DFT results

- NaCd2F5 (space group C2/c): r2SCAN energy of formation -2.56 eV/atom
- Ba3GeCl2 (space group Immm), spin polarization neglected: HSEsol energy of formation -1.68 eV/atom
- Ba2Mn3ZnAs4 (space group C222): r2SCAN energy of formation -0.94 eV/atom
- CsCaCl3 (space group P6_3/mmc): r2SCAN+rVV10 energy of formation -2.63 eV/atom
- pyroxene CaMnGe2O6: r2SCAN energy of formation -2.23 eV/atom
- AlTaO4 (space group I41/a): r2SCAN energy of formation -3.15 eV/atom
- Cu2BeZn (space group P4/mmm): r2SCAN energy of formation -0.11 eV/atom
- Li2SiF6 (space group P312): HSE06 energy of formation -3.26 eV/atom; vs lab value: Li2SiF6 (P321): formation enthalpy = -704.4 kcal/mol (298 K)